{"formula": "RbAu2AsS4", "sg": "I222", "xc": "HSE06", "calculated band gap [eV]": 2.37}
{"formula": "Ag4SiSe4", "sg": "Cm", "case": "(010) surface, 17.6 Å film", "xc": "vdW-DF-cx", "ionization potential [eV]": 5.43}
{"formula": "Mg2GaIn3O8", "sg": "R3m", "xc": "HSE06", "median energy of the optical transitions [eV]": 10.91}
{"formula": "Au₂KRb₃Sb₂", "sg": "Pm, no. 6", "case": "neutral V_K, simulation box of 32 atoms", "xc": "HSE06", "largest spin moment on one atom [μB]": 0.063}